First-principles data

| Formula | Symmetry | Case | Theory | Remark | Result |
|---|---|---|---|---|---|
| intermetallic MgIr4Zn2Ga | No. 123 | neutral gallium antisite on the zinc site (site 2 of 2), 32-atom cell, from the pure elements | PBEsol | - | formation energy E_f -1.02 eV |
| intermetallic MoIr2Rh | No. 63 | substitutional copper impurity at the rhodium site, 1 in 8 | MACE-MPA-0 (machine-learned potential) | - | energy of substitution 0.96 eV |
| Ti7CN6 | No. 12 | neutral titanium vacancy (site 1 of 4), 42-atom cell | r2SCAN | - | density of states N(E) averaged over approximately EF ± 0.4 eV 0.342 states/eV per atom |
| ordered In0.25Al0.5Ga0.25As0.5Sb0.5 | No. 8 | - | PET-OMat-S (machine-learned potential) | - | formation energy from the elements -0.22 eV/atom |
| BaAlInPo4 | No. 23 | - | LDA | doubtful: the gap is so narrow that the bands may be inverted | mh* (harmonic average over directions) 0.164 mₑ |
| tetragonal CePdAl3 | - | - | PBEsol | - | C33 155.0 GPa; C44 49.67 GPa; Poisson's ratio νH in the Hill approximation 0.295; longitudinal wave velocity of the polycrystalline aggregate 5.277 km s⁻¹; transverse acoustic velocity vT in polycrystalline form 2.846 km s⁻¹; Debye temperature from elastic constants 353.3 K |
| Ru5Co | P-3m1 | Cu substituting for Co, 12.5% Cu | PBEsol+DMFT | - | maximum long-time d-shell magnetic moment in the paramagnetic phase 0.634 μ_B; largest instantaneous d-shell magnetic moment 1.616 μ_B |
| Sc2Zr3C4 | C2/m | Hf substituting for Zr (6-fold site), 1 in 9 | r2SCAN+SOC | - | density of states N(E) averaged over approximately EF ± 0.4 eV 0.354 states/eV per atom |